DFT results

When Cr$_{4}$TaTi (space group F-43m, No. 216) (biaxial ε$_{∥}$ = +2%, (110) plane) is calculated with MACE-MPA-0 (machine-learned potential), the ΔE vs. the undeformed cell is 9.048 meV/atom and the mean biaxial stress (tension positive) is 5.256 GPa.

When GaIn$_{5}$AsPSb$_{4}$ (space group Cm, No. 8) (ε_[100] = -0.5%, uniaxial) is calculated with LDA, the ΔE vs. the undeformed cell is 0.119 meV/atom and the uniaxial normal stress (compression negative) is -0.253 GPa.